* ordered CoGe0.5Si0.5 (P4/mmm), at 8 GPa: LDA (VWN) density of states within about 0.2 eV of the Fermi level 0.674 states/eV per atom, mean Fermi velocity 3.119 10⁵ m/s, spin polarisation near the Fermi level 0.28 %, largest spin moment on one atom 0.353 μB
* NaCl-type AsIn: DFT-PBE density of states within about 0.2 eV of the Fermi level 0.612 states/eV per atom, mean Fermi velocity 8.016 10⁵ m/s, shear modulus (Hill average) 25.66 GPa, Young's modulus (Hill average) 67.53 GPa, energy relative to the wurtzite structure 186.8 meV/atom [lab value: AsIn (F-43m): shear modulus = 28 GPa, Young's modulus = 74 GPa]
* TaNb2C3 (I4/mmm): DFT-r2SCAN density of states within about 0.2 eV of the Fermi level 0.285 states/eV per atom
* ordered Ta0.5Nb0.5O2 (Cmmm): DFT-r2SCAN density of states within about 0.2 eV of the Fermi level 0.436 states/eV per atom
* AgCuSn (I4mm): DFT-PBE density of states within about 0.2 eV of the Fermi level 0.296 states/eV per atom, mean Fermi velocity 10.18 10⁵ m/s
* FeMnNi6 (P4/mmm), +1.5% biaxial strain in the (100) plane: DFT (LDA) density of states within about 0.2 eV of the Fermi level 0.847 states/eV per atom, spin polarisation near the Fermi level -24.64 %, largest spin moment on one atom 3.017 μB
* NbW (Pm-3m): DFT-PBE density of states within about 0.2 eV of the Fermi level 0.621 states/eV per atom, mean Fermi velocity 7.772 10⁵ m/s
* CuO2Sn (P4mm): vdW-DF (remark: doubtful: it relaxed to a cell whose proportions differ from the given one's by over 8%) density of states within about 0.2 eV of the Fermi level 0.425 states/eV per atom, mean Fermi velocity 3.279 10⁵ m/s